Calculations on the (100) face of monoclinic InV3O9 (space group C2/c, monoclinic) (top layer a half layer of In, then O) with r2SCAN yield a surface energy σ of 0.74 J/m2.
Calculations on the (010) face of orthorhombic CsTl (space group Fddd, orthorhombic) (top layer CsTl, then Cs4Tl4) with r2SCAN yield a surface energy σ of 0.29 J/m2.
Calculations on tetragonal AgIn2PSe2 (space group I-4m2, tetragonal) with r2SCAN+rVV10 yield an average volume per atom of 26.9 A^3/atom.
Calculations on a Ge_Al-Sc_Al pair in 2H-AlN with PBE0 yield an E_bind (isolated defects minus complex) for Ge_Al^+1 + Sc_Al^0 ⇌ (Ge_Al-Sc_Al)^+1 of 0.01 eV and an E_bind (isolated defects minus complex) for Ge_Al^-1 + Sc_Al^0 ⇌ (Ge_Al-Sc_Al)^-1 of 0.33 eV.